{"formula": "N,N'-dimethylacetamidine adsorbed on bare Cu(111)", "case": "adsorbed without dissociation, 1.14/nm²", "xc": "rev-vdW-DF2", "shortest N(adsorbate)-Cu(surface) bond length [Å]": 2.06}